Calculated properties

- heavily arsenic-doped ZnO (P63mc, 2.78% of the zinc replaced, 1.2×10²¹ dopant atoms/cm³), periodic array of neutral dopants, at the undoped r2SCAN lattice, site symmetry m, no spin-orbit coupling: LAK on r2SCAN geometries (remark: the same calculation in HSE06 missed its lab check; another form is close in energy, and other methods may prefer it) m_opt,∥c (undoped host, RBA, matched electron concentration) 0.458 m₀, optical effective mass perpendicular to the c axis (undoped host, rigid bands, same electron concentration) 0.475 m₀
- heavily oxygen-doped AlN (P63mc, 2.78% of the nitrogen replaced, 1.3×10²¹ dopant atoms/cm³), periodic array of neutral dopants, at the undoped r2SCAN lattice, no spin-orbit coupling: TASK on r2SCAN geometries (remark: the same calculation in HSE06 missed its lab check) m_opt,∥c (undoped host, RBA, matched electron concentration) 0.447 m₀, optical effective mass perpendicular to the c axis (undoped host, rigid bands, same electron concentration) 0.523 m₀
- Si₃Ge (P-4m2) doped with antimony to 3.8×10²⁰ cm⁻³ (1.04% of the silicon sites), ordered alloy, periodic array of neutral dopants, site beside 2 Si and 2 Ge, at the undoped r2SCAN lattice, site symmetry mm2, no spin-orbit coupling: LAK on r2SCAN geometries (remark: the same calculation in HSE06 missed its lab check; another form is close in energy, and other methods may prefer it) m_opt,∥c (undoped host, RBA, matched electron concentration) 0.368 m₀, optical effective mass perpendicular to the c axis (undoped host, rigid bands, same electron concentration) 0.487 m₀
- rutile GeO₂ (P42/mnm) doped with Cl on 3.12% of the O sites (2.2×10²¹ cm⁻³), periodic array of neutral dopants, at the undoped r2SCAN lattice, no spin-orbit coupling: TASK on r2SCAN geometries (remark: the same calculation in HSE06 missed its lab check) m_opt,∥c (undoped host, RBA, matched electron concentration) 0.505 m₀, optical effective mass perpendicular to the c axis (undoped host, rigid bands, same electron concentration) 0.595 m₀
- 2H-MoS2 (P63/mmc) with P on 1.56% of the S sites (5.8×10²⁰ cm⁻³), bulk layered crystal, periodic array of neutral dopants, at the undoped r2SCAN+rVV10 lattice, no spin-orbit coupling: LAK on r2SCAN+rVV10 geometries (remark: the same calculation in HSE06 missed its lab check) m*_opt along c (rigid-band model of the undoped host at the same hole density) 1.05 m₀, rigid-band in-plane (⊥ c) optical effective mass of the undoped host at the same hole density 0.759 m₀
- InAlP2 (P-4m2) with Be on 12.5% of the Al sites (1.4×10²¹ cm⁻³), ordered alloy, periodic array of neutral dopants, at the undoped r2SCAN lattice, no spin-orbit coupling: HSE06 on r2SCAN geometries (remark: this method missed its lab check) m*_opt along c (rigid-band model of the undoped host at the same hole density) 0.690 m₀, rigid-band in-plane (⊥ c) optical effective mass of the undoped host at the same hole density 0.656 m₀
- rutile GeO₂ (P42/mnm) doped with Sb on 4.17% of the Ge sites (1.5×10²¹ cm⁻³), periodic array of neutral dopants, at the undoped r2SCAN lattice, no spin-orbit coupling: LAK on r2SCAN geometries (remark: the same calculation in HSE06 missed its lab check) m_opt,∥c (undoped host, RBA, matched electron concentration) 0.429 m₀, optical effective mass perpendicular to the c axis (undoped host, rigid bands, same electron concentration) 0.527 m₀
- W_Ge-doped rutile-type GeO₂ (P42/mnm) at 2.08% Ge-site occupancy (7.5×10^20 cm^-3), periodic array of neutral dopants, at the undoped r2SCAN lattice, site symmetry mmm, no spin-orbit coupling: r2SCAN (remark: the same calculation in HSE06 missed its lab check; another form is close in energy, and other methods may prefer it; dopant states pin the Fermi level, so the carrier count is an estimate) m_opt,∥c (undoped host, RBA, matched electron concentration) 0.258 m₀, optical effective mass perpendicular to the c axis (undoped host, rigid bands, same electron concentration) 0.325 m₀
- Zn2SnO4 (P4122) with Ta on 25% of the Sn sites (3.1×10²¹ cm⁻³), periodic array of neutral dopants, at the undoped r2SCAN lattice, no spin-orbit coupling: LAK on r2SCAN geometries (remark: the same calculation in HSE06 missed its lab check) m_opt,∥c (undoped host, RBA, matched electron concentration) 0.566 m₀, optical effective mass perpendicular to the c axis (undoped host, rigid bands, same electron concentration) 0.579 m₀
- Ta-substituted 2H-MoTe₂ (P63/mmc, 4.17% of Mo replaced, N_Ta = 5.4×10²⁰ cm⁻³), bulk layered crystal, periodic array of neutral dopants, at the undoped r2SCAN+rVV10 lattice, no spin-orbit coupling: r2SCAN on r2SCAN+rVV10 geometries (remark: the same calculation in HSE06 missed its lab check) m*_opt along c (rigid-band model of the undoped host at the same hole density) 2.08 m₀, rigid-band in-plane (⊥ c) optical effective mass of the undoped host at the same hole density 1.04 m₀
- anatase TiO₂ (I41/amd) with Ta/(Ta+Ti) = 6.25% (1.8×10²¹ cm⁻³), periodic array of neutral dopants, at the undoped r2SCAN lattice, no spin-orbit coupling: HSE06 on r2SCAN geometries (remark: this method missed its lab check) m_opt,∥c (undoped host, RBA, matched electron concentration) 10.8 m₀, optical effective mass perpendicular to the c axis (undoped host, rigid bands, same electron concentration) 0.698 m₀
- Si₃Ge (P-4m2) doped with bismuth to 1.9×10²⁰ cm⁻³ (1.56% of the germanium sites), ordered alloy, periodic array of neutral dopants, at the undoped r2SCAN lattice, no spin-orbit coupling: r2SCAN (remark: the same calculation in HSE06 missed its lab check) m_opt,∥c (undoped host, RBA, matched electron concentration) 0.311 m₀, optical effective mass perpendicular to the c axis (undoped host, rigid bands, same electron concentration) 0.581 m₀